Relaxed structures from a DFT study of B on Al's site at the Al core of the perfect 60° dislocation in AlAs (F-43m)

They can include metastable forms and reference structures, such as a clean host or a free molecule. Learned potentials proposed many of the starting structures, and made any amorphous part.

The defect in the dipole's cell (Al287As288B), relaxed in r2SCAN:
576
Lattice="18.933 -19.7561 -0.9002 22.6942 19.7561 0.4501 0 0 16.0645" pbc="T T T"
Al 27.14 0.497 -0.256
As 24.891 -0.419 -0.231
As 23.032 -3.698 -0.014
Al 18.333 -2.872 -0.027
Al 25.342 -2.86 -0.005
As 20.887 -6.989 0.147
Al 23.197 -6.165 0.12
As 16.092 -3.747 0.069
As 20.661 -16.877 0.21
Al 23.036 -16.041 0.206
As 23.204 -13.57 0.23
Al 25.564 -12.774 0.24
As 25.622 -10.278 0.214
Al 20.942 -9.453 0.213
Al 27.964 -9.439 0.248
As 27.975 -6.916 0.179
Al 16.268 -6.191 0.218
Al 30.311 -5.988 0.242
As 30.352 -3.422 0.165
Al 16.138 -16.051 0.27
As 16.287 -13.598 0.328
Al 18.592 -12.749 0.265
As 18.635 -10.29 0.264
Al 14.072 -9.492 0.389
As 14.011 -7.065 0.397
Al 11.623 -3.012 0.426
As 11.116 -0.632 0.354
As 11.785 -10.312 0.516
Al 32.862 -2.678 0.506
Al 9.462 -6.381 0.625
As 40.461 -0.437 0.612
As 7.143 -7.069 0.733
Al 35.907 0.461 0.686
As 9.45 -3.997 0.755
As 36.525 2.858 0.777
Al 5.163 -2.847 0.889
As 33.448 -0.21 0.924
Al 32.208 3.926 0.944
Al 34.496 7.034 0.902
As 32.186 6.325 1.016
As 5.737 -0.431 1.083
Al 8.18 0.337 1.082
Al 1.208 0.445 1.053
As 8.852 2.756 1.132
As 29.968 3.058 1.082
Al 29.849 10.274 1.109
Al 11.358 3.462 1.247
As 11.331 6.012 1.228
Al 27.589 7.071 1.175
As 13.673 9.459 1.24
As 27.547 9.494 1.2
As 25.332 6.185 1.297
Al 13.662 6.936 1.296
As 20.682 9.451 1.327
Al 16.019 10.286 1.306
Al 22.99 10.291 1.298
As 23.047 12.749 1.329
As 16.087 12.776 1.31
Al 25.355 13.606 1.288
As 16.252 2.845 1.425
Al 25.47 3.74 1.359
As 18.411 6.159 1.366
Al 20.722 6.987 1.357
Al 18.449 13.574 1.35
As 18.651 16.038 1.411
As 25.534 16.06 1.372
Al 21.028 16.884 1.417
As 14.416 -0.526 1.525
As 23.227 2.858 1.46
Al 18.561 3.69 1.454
Al 16.661 0.392 1.63
As 21.376 -0.435 1.72
Al 23.644 0.422 1.715
As 28.49 -0.305 1.8
As 19.521 -3.714 2.003
As 26.633 -3.634 2.042
Al 21.802 -2.876 1.965
As 24.41 -6.968 2.143
Al 19.704 -6.172 2.147
Al 14.917 -2.915 2.057
Al 28.975 -2.747 2.109
Al 30.59 0.929 2.07
Al 19.55 -16.037 2.226
Al 22.055 -12.741 2.238
As 22.11 -10.271 2.222
Al 24.441 -9.45 2.212
As 17.422 -7.021 2.226
Al 26.737 -6.122 2.164
As 17.217 -16.905 2.264
As 19.725 -13.576 2.264
Al 15.166 -12.773 2.349
As 29.125 -10.323 2.272
Al 17.483 -9.474 2.276
As 31.482 -6.885 2.275
As 15.195 -10.328 2.381
Al 12.864 -6.269 2.42
Al 33.86 -6.124 2.409
As 12.739 -3.85 2.415
Al 10.633 -9.541 2.543
As 34.028 -3.64 2.462
Al 36.466 -2.861 2.522
As 10.605 -7.138 2.608
As 37.01 -0.437 2.645
Al 39.388 0.422 2.629
B 32.625 0.774 2.721
Al 6.054 -6.221 2.764
Al 8.445 -3.108 2.801
Al 35.467 3.707 2.8
As 6.132 -3.787 2.874
As 33.18 2.83 2.878
As 35.56 6.149 2.887
Al 31.035 7.095 3.033
As 9.01 -0.734 3.106
As 2.285 -0.412 3.057
Al 4.669 0.439 3.088
As 5.24 2.869 3.112
Al 7.675 3.627 3.137
Al 28.79 3.883 3.09
As 31.001 9.503 3.096
As 7.787 6.121 3.154
As 28.746 6.295 3.161
Al 10.161 6.904 3.218
Al 12.509 10.337 3.23
Al 26.415 10.311 3.224
As 12.664 2.732 3.287
As 14.885 6.133 3.324
Al 24.177 7.009 3.31
As 17.191 9.455 3.323
As 24.128 9.46 3.298
Al 19.524 10.274 3.337
As 26.443 12.749 3.28
Al 21.924 13.58 3.348
Al 13.131 0.265 3.434
As 26.618 2.9 3.367
Al 14.991 3.644 3.395
As 21.892 6.162 3.368
Al 17.215 6.975 3.363
As 19.593 12.741 3.355
As 22.128 16.04 3.415
Al 24.467 16.913 3.395
As 19.771 2.862 3.484
Al 22.052 3.705 3.453
As 17.89 -0.44 3.682
As 24.874 -0.424 3.749
Al 20.16 0.414 3.687
Al 27.116 0.498 3.697
As 23.029 -3.701 4.002
Al 18.331 -2.874 3.988
Al 25.338 -2.861 4.007
Al 23.195 -6.167 4.136
As 16.091 -3.749 4.084
As 20.662 -16.877 4.227
Al 23.037 -16.041 4.223
As 23.204 -13.57 4.245
As 25.621 -10.279 4.229
Al 20.941 -9.454 4.227
As 20.886 -6.99 4.162
As 27.973 -6.917 4.193
Al 16.266 -6.194 4.233
As 30.35 -3.427 4.169
Al 16.127 -16.054 4.278
As 16.284 -13.6 4.342
Al 18.59 -12.75 4.277
Al 25.564 -12.774 4.256
As 18.634 -10.292 4.279
Al 27.964 -9.44 4.262
Al 30.31 -5.99 4.255
Al 14.066 -9.499 4.402
As 14.009 -7.07 4.41
Al 11.623 -3.013 4.442
Al 32.86 -2.676 4.409
As 11.116 -0.632 4.371
As 33.402 -0.203 4.442
As 11.779 -10.324 4.527
Al 9.462 -6.381 4.641
As 40.463 -0.438 4.628
Al 35.876 0.451 4.616
As 7.142 -7.069 4.749
As 9.45 -3.997 4.772
As 36.513 2.85 4.793
Al 5.163 -2.847 4.906
Al 32.193 3.864 4.914
Al 34.482 7.019 4.91
As 32.177 6.279 4.994
As 5.737 -0.431 5.101
Al 8.18 0.337 5.099
Al 1.209 0.444 5.071
As 8.853 2.756 5.148
As 29.921 3.077 5.074
Al 29.848 10.275 5.123
As 11.332 6.012 5.244
Al 27.585 7.072 5.184
As 27.546 9.495 5.215
Al 11.358 3.462 5.264
As 25.33 6.184 5.312
Al 13.663 6.937 5.312
As 13.674 9.46 5.256
As 20.682 9.451 5.345
Al 16.018 10.289 5.324
Al 22.991 10.291 5.315
As 23.047 12.749 5.347
As 16.085 12.78 5.323
Al 25.354 13.606 5.305
As 16.252 2.845 5.441
Al 25.464 3.738 5.372
As 18.411 6.159 5.383
Al 20.722 6.987 5.374
Al 18.449 13.575 5.365
As 18.65 16.039 5.426
As 25.534 16.06 5.389
Al 21.028 16.883 5.432
As 14.416 -0.526 5.542
As 23.222 2.858 5.474
Al 18.561 3.69 5.47
Al 16.661 0.392 5.645
As 21.374 -0.435 5.73
Al 23.642 0.422 5.713
As 28.258 -0.378 5.782
As 19.521 -3.712 6.019
Al 21.801 -2.876 5.98
As 26.622 -3.658 6.058
Al 14.916 -2.916 6.072
Al 28.966 -2.77 6.118
Al 30.22 0.925 6.119
Al 19.544 -16.039 6.239
As 22.106 -10.275 6.237
Al 24.437 -9.457 6.228
As 17.425 -7.012 6.241
As 24.402 -6.978 6.158
Al 19.707 -6.168 6.163
Al 26.729 -6.138 6.181
As 17.208 -16.905 6.274
As 19.721 -13.578 6.278
Al 22.051 -12.744 6.253
As 29.126 -10.32 6.287
Al 17.492 -9.462 6.292
As 31.483 -6.878 6.289
Al 15.191 -12.743 6.365
As 15.206 -10.305 6.397
Al 12.864 -6.27 6.435
Al 33.854 -6.087 6.407
As 12.739 -3.852 6.43
As 34.007 -3.582 6.436
Al 36.455 -2.852 6.53
Al 10.633 -9.545 6.555
As 10.605 -7.142 6.622
As 36.959 -0.425 6.618
Al 39.358 0.426 6.625
Al 32.655 0.708 6.696
Al 6.054 -6.221 6.779
Al 8.445 -3.108 6.817
Al 35.52 3.783 6.819
As 6.132 -3.786 6.891
As 33.229 3.063 6.93
As 35.592 6.208 6.903
Al 31.043 7.074 7.027
As 9.011 -0.734 7.123
As 2.284 -0.413 7.075
Al 4.668 0.438 7.106
As 5.239 2.869 7.129
Al 28.776 3.898 7.108
As 31.004 9.487 7.1
Al 7.675 3.627 7.153
As 7.788 6.121 7.17
As 28.744 6.304 7.174
Al 10.162 6.905 7.234
Al 12.51 10.341 7.246
Al 26.415 10.31 7.24
As 12.665 2.732 7.303
As 14.886 6.134 7.341
Al 24.177 7.009 7.327
As 17.192 9.457 7.339
As 24.128 9.459 7.315
As 26.443 12.749 7.297
As 26.608 2.9 7.386
Al 14.993 3.645 7.412
As 21.893 6.161 7.385
Al 17.215 6.976 7.38
Al 19.524 10.276 7.354
As 19.59 12.744 7.372
Al 21.923 13.581 7.365
As 22.125 16.04 7.433
Al 24.466 16.912 7.412
Al 13.132 0.265 7.451
As 19.771 2.863 7.502
Al 22.052 3.704 7.471
As 17.891 -0.438 7.697
Al 20.162 0.415 7.701
Al 27.035 0.487 7.731
As 24.814 -0.438 7.776
As 23.024 -3.708 8.018
Al 18.332 -2.872 8.005
Al 25.332 -2.87 8.023
As 16.091 -3.746 8.1
As 20.657 -16.877 8.24
Al 23.033 -16.042 8.237
As 25.62 -10.281 8.245
Al 20.941 -9.456 8.244
As 20.884 -6.993 8.179
As 27.973 -6.921 8.211
Al 16.268 -6.189 8.25
Al 23.192 -6.172 8.152
As 30.355 -3.426 8.189
Al 16.134 -16.054 8.297
As 23.202 -13.571 8.261
Al 25.563 -12.776 8.271
Al 18.594 -12.75 8.294
As 18.635 -10.291 8.295
Al 27.963 -9.443 8.279
Al 30.308 -5.992 8.273
As 16.29 -13.598 8.359
Al 14.071 -9.49 8.42
As 14.011 -7.062 8.428
As 11.117 -0.633 8.387
As 11.784 -10.308 8.545
Al 11.624 -3.013 8.457
Al 32.892 -2.748 8.473
As 40.44 -0.431 8.632
Al 9.464 -6.382 8.655
As 33.567 -0.353 8.69
Al 35.956 0.435 8.669
As 7.145 -7.074 8.761
As 9.451 -3.998 8.787
As 36.521 2.852 8.808
Al 5.162 -2.848 8.923
Al 34.491 7.037 8.931
Al 32.188 3.939 8.967
As 32.173 6.338 9.03
As 5.735 -0.432 9.118
Al 8.179 0.337 9.116
Al 1.194 0.446 9.081
As 29.926 3.108 9.088
Al 29.852 10.269 9.131
As 8.852 2.756 9.165
Al 27.587 7.074 9.204
As 27.548 9.496 9.231
Al 11.358 3.463 9.28
As 11.332 6.013 9.26
As 25.332 6.185 9.33
Al 13.663 6.939 9.328
As 13.673 9.463 9.272
Al 16.015 10.302 9.333
Al 22.992 10.291 9.333
As 16.075 12.799 9.328
Al 25.355 13.604 9.322
Al 25.461 3.74 9.393
As 18.413 6.161 9.401
Al 20.724 6.988 9.392
As 20.682 9.452 9.362
As 23.046 12.75 9.365
Al 18.442 13.582 9.379
As 18.64 16.048 9.437
As 25.532 16.059 9.407
Al 21.02 16.888 9.446
As 16.255 2.847 9.459
As 23.22 2.859 9.494
Al 18.564 3.692 9.49
As 14.42 -0.523 9.559
Al 16.666 0.394 9.663
Al 23.621 0.422 9.746
As 21.36 -0.438 9.754
As 28.263 -0.37 9.779
As 19.52 -3.713 10.036
Al 21.8 -2.878 9.997
Al 30.257 0.912 10.023
As 26.621 -3.656 10.074
Al 14.918 -2.913 10.089
Al 28.964 -2.766 10.131
Al 24.438 -9.457 10.244
As 24.403 -6.978 10.175
Al 19.706 -6.169 10.18
Al 26.73 -6.138 10.197
As 17.215 -16.904 10.294
Al 19.548 -16.037 10.257
As 19.725 -13.576 10.296
Al 22.054 -12.744 10.27
As 22.108 -10.274 10.254
As 29.124 -10.324 10.304
Al 17.494 -9.461 10.308
As 17.425 -7.012 10.258
As 31.48 -6.885 10.307
Al 15.195 -12.742 10.38
As 15.207 -10.304 10.413
Al 33.859 -6.12 10.446
As 12.74 -3.847 10.447
Al 12.866 -6.266 10.453
As 34.021 -3.637 10.498
Al 10.635 -9.537 10.574
As 10.606 -7.135 10.64
Al 36.459 -2.861 10.556
As 37.003 -0.436 10.676
Al 39.381 0.424 10.661
Al 6.057 -6.227 10.794
Al 8.447 -3.11 10.833
Al 32.654 0.696 10.774
Al 35.524 3.783 10.835
As 6.134 -3.791 10.905
As 33.233 3.06 10.945
As 35.595 6.209 10.92
As 9.012 -0.736 11.138
As 2.27 -0.409 11.088
Al 4.66 0.439 11.12
As 5.236 2.869 11.144
Al 28.779 3.9 11.13
Al 31.036 7.104 11.061
As 31.001 9.51 11.125
Al 7.673 3.626 11.169
As 7.786 6.12 11.186
As 28.745 6.308 11.196
As 12.665 2.733 11.319
Al 10.16 6.903 11.251
Al 24.182 7.008 11.346
As 24.132 9.458 11.332
Al 12.507 10.338 11.263
Al 26.42 10.306 11.26
As 26.446 12.745 11.313
As 26.612 2.903 11.405
Al 14.993 3.647 11.428
As 14.885 6.136 11.356
As 21.897 6.162 11.403
Al 17.213 6.984 11.395
As 17.186 9.469 11.353
Al 19.521 10.281 11.369
As 19.585 12.75 11.386
Al 21.918 13.585 11.38
As 22.118 16.046 11.448
Al 24.46 16.914 11.427
Al 13.132 0.266 11.466
As 19.776 2.863 11.521
Al 22.058 3.704 11.494
As 17.894 -0.437 11.719
Al 20.165 0.416 11.729
Al 27.053 0.493 11.745
As 24.829 -0.434 11.794
As 23.026 -3.706 12.034
Al 18.333 -2.871 12.022
Al 25.335 -2.868 12.042
As 16.093 -3.745 12.117
As 20.885 -6.991 12.195
As 27.973 -6.921 12.227
Al 23.194 -6.17 12.169
As 30.354 -3.425 12.206
As 20.658 -16.877 12.259
Al 16.137 -16.053 12.315
Al 23.034 -16.041 12.255
As 23.202 -13.571 12.278
Al 25.563 -12.775 12.288
Al 18.596 -12.749 12.311
As 18.637 -10.29 12.311
As 25.621 -10.281 12.262
Al 20.942 -9.455 12.26
Al 27.963 -9.443 12.296
Al 16.269 -6.188 12.267
Al 30.308 -5.991 12.289
As 16.292 -13.598 12.375
Al 14.073 -9.488 12.436
As 14.012 -7.061 12.444
As 11.117 -0.631 12.403
Al 11.624 -3.012 12.475
Al 32.888 -2.747 12.507
As 11.785 -10.306 12.562
Al 9.464 -6.381 12.674
As 40.444 -0.432 12.67
Al 35.947 0.439 12.7
As 7.145 -7.071 12.783
As 9.451 -3.997 12.804
As 33.551 -0.348 12.783
As 36.525 2.853 12.826
Al 5.163 -2.849 12.936
Al 34.493 7.04 12.947
Al 32.194 3.945 12.978
As 32.175 6.343 13.047
As 5.734 -0.432 13.129
Al 8.178 0.337 13.13
Al 1.197 0.446 13.107
As 29.937 3.104 13.103
As 8.852 2.756 13.18
Al 27.595 7.065 13.232
Al 29.852 10.272 13.16
Al 11.358 3.462 13.295
As 11.331 6.012 13.277
Al 13.663 6.938 13.344
As 13.673 9.462 13.289
As 27.551 9.49 13.253
Al 22.991 10.292 13.346
Al 25.355 13.605 13.335
Al 25.477 3.738 13.42
As 18.411 6.162 13.413
As 25.337 6.183 13.351
Al 20.723 6.989 13.405
As 20.682 9.453 13.375
Al 16.015 10.298 13.36
As 16.077 12.793 13.37
As 23.046 12.751 13.377
Al 18.443 13.58 13.401
As 25.533 16.06 13.419
As 16.253 2.847 13.474
As 23.233 2.859 13.516
Al 18.562 3.692 13.504
As 18.64 16.045 13.466
Al 21.019 16.888 13.468
As 14.418 -0.525 13.575
Al 16.662 0.393 13.68
As 21.386 -0.432 13.779
As 28.278 -0.367 13.797
Al 23.657 0.425 13.778
Al 21.804 -2.874 14.015
As 19.524 -3.709 14.052
As 26.625 -3.654 14.091
Al 14.917 -2.914 14.106
Al 30.266 0.918 14.06
As 24.404 -6.976 14.191
Al 19.709 -6.166 14.196
Al 26.731 -6.135 14.214
Al 28.969 -2.764 14.151
As 17.212 -16.905 14.314
Al 19.547 -16.038 14.275
As 19.723 -13.577 14.314
Al 22.053 -12.743 14.287
As 22.108 -10.274 14.271
As 29.125 -10.321 14.321
Al 17.495 -9.46 14.325
Al 24.438 -9.455 14.261
As 17.427 -7.01 14.274
As 31.482 -6.88 14.325
Al 15.196 -12.74 14.396
As 15.209 -10.303 14.43
Al 12.865 -6.268 14.47
Al 33.854 -6.098 14.48
As 12.74 -3.849 14.464
Al 10.636 -9.541 14.593
As 34.003 -3.596 14.554
Al 36.451 -2.856 14.581
As 10.606 -7.139 14.658
As 36.964 -0.429 14.722
Al 39.361 0.425 14.691
Al 6.054 -6.222 14.812
Al 8.445 -3.109 14.849
As 6.132 -3.787 14.921
Al 32.642 0.719 14.864
Al 35.529 3.788 14.851
As 35.597 6.212 14.935
As 33.237 3.078 14.959
As 2.284 -0.412 15.104
Al 4.669 0.438 15.136
Al 31.044 7.087 15.089
As 31.004 9.497 15.148
As 9.01 -0.734 15.154
As 5.239 2.869 15.16
Al 7.675 3.627 15.185
Al 28.815 3.874 15.163
As 7.787 6.121 15.203
As 28.756 6.287 15.223
As 12.664 2.732 15.335
Al 10.161 6.904 15.267
As 24.129 9.46 15.346
Al 12.509 10.34 15.279
Al 26.416 10.31 15.274
As 26.443 12.748 15.328
As 26.638 2.898 15.43
Al 14.991 3.645 15.444
As 14.885 6.134 15.372
As 21.893 6.162 15.417
Al 17.215 6.975 15.41
Al 24.178 7.01 15.36
As 17.192 9.456 15.37
Al 19.524 10.276 15.385
As 19.591 12.743 15.402
Al 21.923 13.582 15.395
Al 24.466 16.913 15.442
Al 13.131 0.265 15.482
As 19.773 2.863 15.534
Al 22.054 3.705 15.506
As 22.126 16.041 15.463
As 17.892 -0.438 15.732
Al 20.163 0.416 15.74
